{"formula": "α-quartz SiO2", "sg": "P3221", "case": "S on O's site next to interstitial H, net spin 1 μB at charge 0 and 0 μB at charge -1, in a metastable form at charge -1", "xc": "DD-r2SCAN", "remark": "one charge is never the lowest (negative U)", "charge-state transition level (-1/0) referenced to the VBM [eV]": 6.66, "charge-state transition level (-1/0) under the CBM [eV]": 3.92}
{"formula": "an extra Au atom in amorphous Ru50Zr50", "case": "relaxed from the largest voids, mean over sites", "xc": "DFT-r2SCAN", "remark": "a learned potential made the glass", "q_Bader(Au) at the energy minimum [e]": -1.45, "Bader atomic volume of Au in the relaxed resting position [Å³]": 24.1, "m_Au at the local minimum [Bohr magnetons]": 0, "shortest Au–X distance (X = any atom), relaxed geometry [Å]": 2.70}
{"formula": "amorphous In-Ga-Zn oxide (In:Ga:Zn = 1:2:1)", "case": "O atom (bonded to 1 In, 1 Ga and 1 Zn; 2.05 Å from the defect) at interstitial H (charge +1; as a hydroxyl; nearest metals Ga at 2.5 Å, Zn at 2.5 Å, Zn at 2.6 Å, In at 2.8 Å and Ga at 3.0 Å)", "xc": "LAK on r2SCAN geometries", "remark": "such values missed their lab check; a learned potential made the glass; the sign means little, as η is near 1", "¹⁷O NMR quadrupolar coupling parameter C_Q [MHz]": 4.60}
{"formula": "a C dangling bond (backed by three Si) near the interface of SiO2 on the polar faces of 4H-SiC", "case": "0.8 Å into the 4H-SiC from interface 2, the C face, (000-1), of 4H-SiC against SiO2, total charge 0, reaction: C-H → bare C + H in a nearby bond", "xc": "DFT-r2SCAN", "remark": "one path at one site in one model; only H's modes are counted; the same calculation in HSE06 missed its lab check", "ΔZPE of the forward barrier for H [eV]": -0.135, "ΔZPE‡_rev (H) [eV]": -0.133, "ΔZPE of the reverse barrier with deuterium [eV]": -0.094, "ZPE correction to ΔE_rxn with ordinary hydrogen (protium) [eV]": -0.003, "ΔZPE of reaction for D [eV]": -0.002}
{"formula": "SiH3(NMe2) adsorbed on GaAs(100)-(2×2), ending in As dimers with one H each", "case": "adsorbed as the whole molecule, 0.78 per square nanometre", "xc": "r2SCAN+rVV10", "closest nonbonded contact between adsorbate N and surface H [Å]": 2.37}
{"formula": "near-interface Ga dangling bond (three N neighbours) with an extra H, Si3N4 on polar-face Al0.25Ga0.75N", "case": "depth 0.6 Å in Al0.25Ga0.75N from interface 1 between metal-polar (0001) Al0.25Ga0.75N and Si3N4", "xc": "DFT-HSE06", "remark": "one site in one model; a lower structure may be missing; a form with H as a separate proton is probably lower; not checked against measurements", "binding energy of H relative to an interstitial H 5.8 Å into the Al0.25Ga0.75N, E_F at the VBM of Al0.25Ga0.75N (positive = bound) [eV]": -3.43}
{"formula": "4H-SiC", "case": "B_{C}-S_{C} pair, 4H polytype, charge 0, spin 1/2, on the hexagonal site of C and the quasi-cubic site of C, about C1 symmetry, nucleus: Si with 3 C at 1.84 Å and 1 S at 2.28 Å, with the most spin", "xc": "DFT-HSE06", "remark": "probably depends on the cell's size; the isotropic part lacks core polarization", "Si-29 contact hyperfine constant [MHz]": -45.8, "²⁹Si anisotropic HFCC A_aniso (A∥ = A_iso + 2A_aniso) [MHz]": -27.5}
{"formula": "amorphous Ga-Zn oxide (Ga:Zn = 5:1)", "case": "O atom (bonded to 2 Ga and 1 Zn; 3.33 Å from the defect) at an O vacancy (charge +2; the missing O was bonded to 2 Ga and 1 Zn; nearest metals Zn at 2.2 Å, Ga at 2.4 Å, Ga at 2.9 Å, Zn at 3.3 Å and Ga at 3.3 Å)", "xc": "LAK on r2SCAN geometries", "remark": "such values missed their lab check; a learned potential made the glass; includes a lasting rearrangement of the glass", "¹⁷O NMR quadrupolar coupling parameter C_Q [MHz]": 4.66}
{"formula": "SiHCl3 on Ni-terminated δ-Ni2Si(100) (b < a < c setting) with 13.4 Si nm⁻² preadsorbed", "case": "cell cross-section 1.05 nm^2", "xc": "r2SCAN+rVV10//rev-vdW-DF2", "remark": "the same calculation in rev-vdW-DF2 missed its lab check on clean surfaces; an adsorbed state may be short-lived; it may split as it lands; it binds differently on the clean surface", "E_ads − E_ads(clean surface), positive if weaker [eV]": 1.33}
{"formula": "SiH3Cl* → SiH2Cl* + H* on Si-terminated tetragonal WSi2(112) with 14.5 preadsorbed Si atoms/nm²", "case": "cell cross-section 1.24 nm^2", "xc": "rev-vdW-DF2", "remark": "not checked against measurements; the surface itself rearranges; the layer rearranges into a lower form than its reference; an adsorbed state may be short-lived; the search may have missed a lower arrangement of the layer", "reaction energy for separately adsorbed reactants and products [eV]": -1.25}
{"formula": "wurtzite InN", "sg": "P63mc", "case": "Ta on In's site, charge +2, no free-carrier scattering, averaged over directions", "xc": "HSE06 (partly with r2SCAN force constants) + T-matrix and Boltzmann transport", "remark": "the same calculation in r2SCAN missed its lab check on dopants that give free carriers; the defect's scattering is probably a little low; from a small supercell, whose images affect the defect strongly", "κ_ph (T = 300 K, n_def = 1 × 10¹⁷ cm⁻³) [W m⁻¹ K⁻¹]": 132, "lattice thermal conductivity (LTC) with 1 × 10^18 defects/cm^3 at T = 300 K [W m⁻¹ K⁻¹]": 131, "lattice heat conductivity for 1 × 10¹⁹ defects per cubic centimeter at 300 K [W m⁻¹ K⁻¹]": 119, "lattice thermal conductivity κ_L (300 K, 1e20 defects/cm³) [W m⁻¹ K⁻¹]": 76.1, "phonon heat conductivity for 1 × 10²¹ defects per cubic centimeter at 300 K [W m⁻¹ K⁻¹]": 30.1}
{"formula": "(0001) face of β-Si3N4 bearing 6.0 NH2 and 6.0 NH per 100 Å²", "case": "reaction Ta-N-H* + TiCl4 → Ta-N-TiCl3* + HCl (next cycle's ligand exchange; following N-H* + TaCl5 → N-TaCl4* + HCl and then N-TaCl4* + NH3 → N-TaCl3(NH2)* + HCl and then N-TaCl3(NH2)* + NH3 → N-TaCl2(NH2)2* + HCl and then N-TaCl2(NH2)2* + NH3 → N-TaCl(NH2)3* + HCl and then N-TaCl(NH2)3* + NH3 → N-Ta(NH2)4* + HCl; the grafted Ta is bonded to one NH of the surface), slab area 1.50 nm² per cell", "xc": "rev-vdW-DF2//r2SCAN+rVV10", "remark": "r2SCAN+rVV10 missed its lab check on barriers; a higher saddle may lie on the way; the saddle covers only a later part of the step; the saddle covers only part of the step", "E(TS) − E(adsorbed products) [eV]": 0.03}
{"formula": "amorphous In-Ga-Zn oxide (In:Ga:Zn = 1:4:1)", "case": "In atom (bonded to 6 O at 2.04 to 2.61 Å), defect-free, quenched sample 6", "xc": "LAK on r2SCAN geometries", "remark": "such values missed their lab check, which had only other elements; a learned potential made the glass", "QCC C_Q for In-115 [MHz]": 236}
{"formula": "a-Ga-Zn-O (cation ratio Ga:Zn = 1:1)", "case": "O atom (bonded to 2 Ga and 1 Zn; 2.82 Å from the defect) at an O vacancy holding two H (charge +2; as one H on metal and a hydroxyl; the missing O was bonded to 1 Ga and 2 Zn; nearest metals Ga at 1.7 Å, Zn at 2.1 Å, Zn at 2.1 Å, Zn at 2.9 Å and Zn at 3.8 Å)", "xc": "LAK on r2SCAN geometries", "remark": "such values missed their lab check; a learned potential made the glass", "¹⁷O NMR quadrupolar coupling parameter C_Q [MHz]": 4.81}
{"formula": "one Pt atom on free-standing pristine monolayer 1H-WSe2, at 2% biaxial tension", "case": "at the top of the penetration barrier", "xc": "r2SCAN+rVV10", "remark": "the top is a crossing of two electronic states", "ΔE_def(sheet) [eV]": 5.63}
{"formula": "bare Si0.5Ge0.5(100), with buckled dimers (p(2×2))", "case": "one impact of a neutral 50 eV Ar atom, incident along the normal, aimed at a point 0.1 Å from the middle of the widest gap between the top atoms, on a line that passes 0.51 Å from Ge 2.9 Å below the top and 1.52 Å from Ge 4.3 Å below the top, slab at 0 K", "xc": "RPBE on r2SCAN geometries", "remark": "not checked against measurements; the slab is thin for this impact; not converged with the k-mesh; one trajectory, not a mean", "reaction energy for initial slab + free projectile → relaxed slab + outgoing species at rest [eV]": 6.86}
{"formula": "freestanding ZrO2 membrane with (-111) faces and 6 cation layers, derived from the monoclinic P21/c polymorph", "case": "scandium doping in the outermost cation plane, 2 Sc in place of Zr plus 1 O vacancy per 44 Å², bare surfaces", "xc": "r2SCAN+rVV10", "remark": "not checked against measurements; the k-mesh can miss a band edge", "IE (dopant-side face) [eV]": 6.12, "IP (far surface) [eV]": 6.85, "electron affinity (E_vac − E_C), near-dopant face [eV]": 2.22, "E_EA at the face opposite the dopant side [eV]": 2.94, "calculated energy band gap (counting any surface states) [eV]": 3.90}
{"formula": "Ir(C2H4)2(acetylacetonate) adsorbed on the Ir(111) surface pre-covered by 5.6 CO species per nm²", "case": "1.61 nm² cell, acac: acetylacetonate", "xc": "optB88-vdW//rev-vdW-DF2", "remark": "the same calculation in rev-vdW-DF2 missed its lab check on clean surfaces", "chemisorption or physisorption energy (negative if bound) [eV]": -1.69}
{"formula": "the reaction Ru(C2H5)Cp(CO)2* → Ru(cyclo[CCHCHCHCH])(C2H5)(CO)2* + H* on Ru(10-15)", "xc": "harmonic transition-state theory on RPBE//rev-vdW-DF2", "remark": "an adsorbate's ring lies on the surface, and has nearly left its metal", "log10(k_rev/s⁻¹) at 300 °C, per site at unit coverages": -1.1}
{"formula": "TiN(001)/m-HfO2(010)/TiN(001) stack", "case": "O atom (bonded to 3 Hf at 2.02 to 2.13 Å; 2.7 Å from the defect's centre; 4.5 Å into the monoclinic HfO2(010) from the electrode's outer plane) at interstitial C (2.1 Å into the monoclinic HfO2(010) from the electrode's outer plane) in a stack", "xc": "PBEsol ΔSCF on r2SCAN geometries", "remark": "atoms' shifts narrowly missed their lab check; one small model of the interface; the stack has a lower, rebuilt form; includes a wider rearrangement of the stack; atoms move off their sites; the shift's zero is unsure by a few tenths of an eV", "O 1s CLS vs. the average BE 3–5.5 Å from the metal in defect-free m-HfO2(010) [eV]": -0.67, "initial-state O 1s binding-energy shift with respect to the mean peak position 3–5.5 Å from the metal in monoclinic HfO2(010) without the defect [eV]": -0.65, "O 1s core-level shift due to final-state effects, taking as reference the mean line 3 to 5.5 Å from the metal in the defect-free monoclinic HfO2(010) film [eV]": -0.02}
{"formula": "polar orthorhombic (Pca21) ZrO2 with Ga on 6.25% of the cation sites and compensating vacancies on 1.56% of the O sites", "case": "clamped to the polar phase's (111) plane at 0% biaxial strain, in its own lowest orientation, one quasi-random Zr30Ga2O63 cell", "xc": "DFT-PBEsol", "remark": "not checked against measurements", "energy relative to the polar orthorhombic Pca2_1 film [meV per formula unit]": 0.0}
{"formula": "layered hexagonal (held flat) GaN with In on 8.33% of the cation sites", "case": "clamped to the wurtzite phase's (0001) plane at -1% biaxial strain, one quasi-random Ga44In4N48 cell", "xc": "DFT-r2SCAN", "remark": "not checked against measurements", "unit-cell parameter a [Å]": 3.182, "cell length c [Å]": 5.361}
{"formula": "rutile SnO2", "case": "Ga_{Sn}-Sb_{Sn} pair, charge +1, spin 1/2, about Cs symmetry, nucleus: Sb with 6 O at 1.97 to 2.01 Å, part of the defect, 4.88 Å from the atom with the most spin", "xc": "r2SCAN on HSE06 geometries", "remark": "the isotropic part lacks core polarization; in a test radical the isotropic part was over 25% off the all-electron value", "¹²¹Sb isotropic hyperfine parameter a [MHz]": -3.39, "axial component (A∥ − A_iso)/2 of the antimony-121 hyperfine tensor [MHz]": 0.15}
{"formula": "splitting of surface-bound N2H4 into surface-bound NH2NH and H on the rhodium (111) surface already carrying 1.9 ethylcyclopentadienyl ligands per square nanometer", "case": "cell cross-section 1.57 nm^2", "xc": "harmonic transition-state theory on optB88-vdW//rev-vdW-DF2", "remark": "the same calculation in rev-vdW-DF2 missed its lab check on clean surfaces' barriers", "log10(k_1/s⁻¹), forward step, T = 200 °C": 4.7, "log10(k_1/s⁻¹), forward step, T = 300 °C": 6.0, "log10(k_1/s⁻¹), forward step, T = 400 °C": 6.9, "log10(k_rev/s⁻¹) at 300 °C, per site at unit coverages": 4.6}
{"formula": "Fd-3m diamond doped to a level of 1.4×10²¹/cm³ by replacing 0.781% of its C with Sn", "case": "periodic neutral impurities, r2SCAN lattice of the undoped host, spin-orbit coupling neglected", "xc": "DFT-r2SCAN", "remark": "the same calculation in HSE06 missed its lab check", "calculated E_g(doped) − E_g(undoped), taken between host-like band edges [eV]": -0.426}
{"formula": "zinc-blende BN", "case": "C_{N}-V_{B} pair, charge -1, spin 1/2, about Cs symmetry, nucleus: N with 4 B at 1.56 to 1.59 Å, 2.48 Å from the atom with the most spin, mean of 2 alike", "xc": "DFT-HSE06", "¹⁴N HFC principal value A_ii (lowest in magnitude) [MHz]": 3.58, "¹⁴N A-tensor eigenvalue of intermediate magnitude [MHz]": 3.60, "largest-magnitude principal value of the ¹⁴N hyperfine tensor [MHz]": 9.43, "core polarisation term of the ¹⁴N isotropic HFCC [MHz]": -1.78}
{"formula": "surface decomposition of CH2* to CH* + H* on the Al termination of NiAl(100)", "xc": "rev-vdW-DF2", "remark": "this method missed its lab check", "forward activation barrier from the adsorbed reactant [eV]": 1.64}
{"formula": "reaction Ni(EtCp)2(g) + 3 AlH3(N(CH3)3)(g) → NiAl3(s) + 2 EtCpH(g) + 3 N(CH3)3(g) + 7/2 H2(g)", "case": "EtCpH: 1-ethylcyclopentadiene", "xc": "r2SCAN+rVV10//rev-vdW-DF2", "remark": "this method missed its lab check, putting depositions too far uphill", "reaction energy without zero-point or thermal corrections [eV]": -2.10, "Δ_rG at 200 °C, p_i = 1 bar for every gas [eV]": -4.76, "Δ_rG at 300 °C, p_i = 1 bar for every gas [eV]": -5.30, "Δ_rG at 400 °C, p_i = 1 bar for every gas [eV]": -5.84}
{"formula": "MgZnO2 (Pmc21) with 6.25% of the Mg sites occupied by In (1.3×10²¹ cm⁻³)", "case": "ordered alloy, neutral dopants in a periodic supercell, undoped r2SCAN lattice parameters, without SOC", "xc": "DFT-r2SCAN", "remark": "the same calculation in HSE06 missed its lab check", "calculated E_g(doped) − E_g(undoped), taken between host-like band edges [eV]": -0.258}
{"formula": "clean InAs(110)", "case": "reaction PH2C(CH3)3(g) → PHC(CH3)3* + H* (dissociative adsorption; PHC(CH3)3 goes to the In atom and H to the As atom) at two bonded surface atoms (bare In and bare As), 1.57 nm² cell", "xc": "ωB97M-V//r2SCAN+rVV10", "remark": "not checked against measurements", "precursor-state adsorption energy before reaction (negative = bound) [eV]": -1.13, "energy of reaction, from isolated reactants to product [eV]": -0.61}
{"formula": "orthorhombic antipolar HfO2 (space group No. 61, Pbca) containing lanthanum on 3.12% and phosphorus on 3.12% of its cation sites", "case": "cell and ions relaxed to zero stress, single Hf30LaPO64 SQS cell", "xc": "r2SCAN+rVV10", "remark": "not checked against measurements", "ΔE vs. Pca2_1 [meV per formula unit]": 4.1}
{"formula": "wurtzite AlN", "case": "Ge_{Al}-Ti_{Al} pair, charge -1, spin 1/2, about Cs symmetry, nucleus: N with 3 Al at 1.86 to 1.88 Å and 1 Ti at 2.06 Å, 2.06 Å from the atom with the most spin, mean of 2 alike", "xc": "r2SCAN on HSE06 geometries", "remark": "in a test radical the isotropic part was over 25% off the all-electron value", "¹⁴N isotropic hyperfine coupling constant [MHz]": 0.32, "¹⁴N dipolar HFCC A_dip (A∥ = A_iso + 2A_dip) [MHz]": 1.14}